First-principles data

Compound; Space group; System; Method; Result
Zr3TiO8; P-43m; +1.6% biaxial strain in the (001) plane; AM05; calculated bandgap 3.3 eV
Al2GaB2N5; Cm; shear strain of +3.6% between the [001] and [010] directions; MS1; calculated minimum direct energy gap 3.542 eV